hybrid DFT (HSE06) gives the (110) surface of Ta3Mo4Cr (P4/mmm) (4.5 Å film) a calculated band gap of 0.00 eV. PBEsol+DMFT predicts that the (11-20) surface of Pd-Au compound PdAu2 (R-3m, no. 166) (7.1 Å thin film) has a calculated band gap of 0.00 eV. hybrid DFT (HSE06) gives the (010) surface of SnPb4SSe4 (C2/m, no. 12) (8.5 Å thin film) a calculated band gap of 1.45 eV. hybrid DFT (HSE06) predicts that Mo2SeTe3 (Cm, no. 8) has a calculated band gap of 1.18 eV. TASK predicts that the (001) surface of strontium tellurate (Pbcn, no. 60) (7.6 Å thin film) has a calculated band gap of 3.61 eV. HSEsol gives the (100) surface of SnPb2SSe2 (Imm2, no. 44) (8.5 Å thin film) a calculated band gap of 1.38 eV. hybrid DFT (HSE06) predicts that the (100) surface of strontium scandium silver telluride SrScAgTe3 (P2_1/m, no. 11) (16.2 Å thin film) has a calculated band gap of 1.22 eV. WC predicts that the (10-10) surface of Sc2HfB6 (P6/mmm) (18.8 Å film) has a calculated band gap of 0.00 eV. HSEsol+SOC gives LaYPS (R3m) a calculated band gap of 0.00 eV. hybrid DFT (HSE06) predicts that Ba4SO3 (P-43m, no. 215) has a calculated band gap of 3.58 eV. HSEsol predicts that the (100) surface of SnNiRhLaAs (P4/nmm, no. 129) (4.3 Å thin film) has a calculated band gap of 0.00 eV. hybrid DFT (HSE06) predicts that the Ca-Au-Bi compound Ca4Au3Bi (R-3m, no. 166) has a calculated band gap of 0.00 eV. hybrid DFT (HSE06) gives the Cu-Cd-Bi compound CuCdBi (F-43m, no. 216) a calculated band gap of 0.00 eV. r2SCAN+SOC predicts that the yttrium scandium indium nitride YScIn2N4 (P4mm, no. 99) has a calculated band gap of 0.99 eV. HSE06+D3 predicts that the zirconium titanium sulfide ZrTiS4 (P-1, no. 2) has a calculated band gap of 1.13 eV. hybrid DFT (HSE06) predicts that SnIn2CdAs3P (Cm, no. 8) has a calculated band gap of 0.54 eV.